Calculated properties

Within rev-vdW-DF2, the band of the Si-O stretch of OH bonded to Hf and Si (one mode per cell) at the reacting site before the step O-HfCl3* + Me2NNH2 → O-HfCl2(NHNMe2)* + HCl (earlier: HfCl4 binds at O-H and loses Cl as HCl) on (101) surface of α-cristobalite SiO2 with 4.9 Q³ silanols/nm² (slab model with a cell area of 1.6 nm²) is found to have a mean length of the bonds involved in the stretch of 1.688 Å. The band of the antisymmetric N-H stretch of NH2 bonded to Si (2 modes per cell) at the reacting site after the step N-H* + HfCl4 → N-HfCl3* + HCl on β-Si3N4(10-10) (NH2: 4.5 nm⁻², NH: 4.5 nm⁻²) (slab model with a cell area of 1.3 nm²) was studied in rev-vdW-DF2 (remark: the product may have lower forms), where its mean length of the bonds involved in the stretch equals 1.020 Å.